single oxygen vacancy near the interface between (100)-oriented orthorhombic Hf0.5Zr0.5O2 and the amorphous SiO2 beneath it, 3.0 Å from interface 1, on the orthorhombic Hf0.5Zr0.5O2 side / TASK (remark: one site in one model; shallow levels aren't counted; a nearby site is lower; a lower state of another sort isn't counted) / preferred charge state with EF at the top of the valence band of orthorhombic Hf0.5Zr0.5O2: 2 e / favoured charge state with the Fermi level at the conduction band edge of orthorhombic Hf0.5Zr0.5O2: -2 e
single oxygen vacancy near the interface between (100)-oriented orthorhombic Hf0.5Zr0.5O2 and the amorphous Al2O3 beneath it, at a depth of 3.9 Å in amorphous Al2O3 from interface 2, 3-fold coordinated by Al / DFT (r2SCAN) (remark: one site in one model; shallow levels aren't counted; a nearby site is lower; a lower state of another sort isn't counted; includes a wider rearrangement of the stack; a lower structure may be missing) / preferred charge state with EF at the top of the valence band of orthorhombic Hf0.5Zr0.5O2: 2 e / favoured charge state with the Fermi level at the conduction band edge of orthorhombic Hf0.5Zr0.5O2: 0.00 e